First-principles data

Within TM, the Ni-Co-Pd compound NiCo2Pd (P3m1, #156) is found to have a density of states within about 0.4 eV of the Fermi energy of 0.960 states/eV per atom, a spin polarisation near the Fermi level of -63.12 % and a maximum atom-resolved spin moment of 1.808 Bohr magnetons.
Within PBEsol, Co substituting for Ni in Rb2NaNiF6 (Fm-3m) (1 in 4) is found to have a density of states within about 0.4 eV of the Fermi energy of 0.318 states/eV per atom, a spin polarisation near the Fermi level of 29.62 %, a net magnetic moment of the simulation cell (spin only) of 6.952 Bohr magnetons and a maximum atom-resolved spin moment of 3.060 Bohr magnetons.
Zn at the Mg position (Zn(Mg)) in Mg-Ta-Pt compound Mg2TaPt3 (P4/mmm, #123) (1 in every 8 substituted) was studied in SCAN+rVV10, where its density of states within about 0.4 eV of the Fermi energy equals 0.398 states/eV per atom.
A neutral F-site vacancy (V(F)) in BaGaSbF (P4/nmm, #129) (supercell of 32 atoms) was studied in HSE06, where its density of states within about 0.4 eV of the Fermi energy equals 0.225 states/eV per atom.
A neutral As-site vacancy (V(As)) (site 1 of 3) in In4AlN2As3 (P1, #1) (supercell of 30 atoms) was studied in SG4, where its density of states within about 0.4 eV of the Fermi energy equals 0.158 states/eV per atom.
VSnS4 (vanadium tin sulfide) (P2_1/c, #14) was studied in PBEsol+SOC, where its density of states within about 0.4 eV of the Fermi energy equals 0.497 states/eV per atom, its maximum atom-resolved spin moment equals 1.223 Bohr magnetons and its maximum on-site orbital magnetic moment (absolute value) equals 0.021 Bohr magnetons.
Within r2SCAN, vanadium at the Au position in L10 AuCu (1 in every 16 substituted) is found to have a density of states within about 0.4 eV of the Fermi energy of 0.330 states/eV per atom, a spin polarisation near the Fermi level of 12.89 %, a net magnetic moment of the simulation cell (spin only) of 3.418 Bohr magnetons and a maximum atom-resolved spin moment of 2.412 Bohr magnetons.
Within HSE06, Y at the Sn position (Y(Sn)) in A15 Mo3Sn (Pm-3n, #223) (1 in every 8 substituted) is found to have a density of states within about 0.4 eV of the Fermi energy of 0.458 states/eV per atom.
Na at the Hf position (Na(Hf)) in ordered Hf0.5Ti1.5NbN3 (P4/mmm, #123) (1 in every 4 substituted) was studied in r2SCAN, where its density of states within about 0.4 eV of the Fermi energy equals 0.384 states/eV per atom.
Within r2SCAN, a neutral Sr-site vacancy (V(Sr)) (next to 12 Pd, 3 Sr and 1 Y) in Sr-Y-Pd compound Sr3YPd8 (Cm, #8) (supercell of 36 atoms) is found to have a density of states within about 0.4 eV of the Fermi energy of 0.455 states/eV per atom.
Within PBEsol, As at the Sn position (As(Sn)) (site 6 of 7) in Sn7Ge2Si5 (Imm2, #44) (1 in every 14 substituted) (remark: doubtful: it relaxed to a cell whose proportions differ from the given one's by over 8%) is found to have a density of states within about 0.4 eV of the Fermi energy of 0.216 states/eV per atom.
Within PBEsol, Ta at the Nb position (Ta(Nb)) (site 2 of 2) in Ti2HfNb2C5 (titanium hafnium niobium carbide) (R3m, #160) (1 in every 8 substituted) is found to have a density of states within about 0.4 eV of the Fermi energy of 0.275 states/eV per atom.
Within r2SCAN+SOC, Se at the Cl position (Se(Cl)) in rubidium hexachlorotechnetate(IV) (Fm-3m, #225) (1 in every 24 substituted) is found to have a density of states within about 0.4 eV of the Fermi energy of 0.741 states/eV per atom.
the Sr-Y-Ir compound SrYIr4 (F-43m, #216) was studied in BLYP, where its density of states within about 0.4 eV of the Fermi energy equals 0.773 states/eV per atom.
Within HSE12s, a neutral Sn-site vacancy (V(Sn)) in HfSnS2 (hafnium tin sulfide) (R-3m, #166) (supercell of 36 atoms) is found to have a density of states within about 0.4 eV of the Fermi energy of 0.360 states/eV per atom.
Within mBEEF, neutral C at an interstitial site (C(i)) in La2H5 (lanthanum hydride) (I4_1/amd, #141) (supercell of 28 atoms) is found to have a density of states within about 0.4 eV of the Fermi energy of 0.011 states/eV per atom.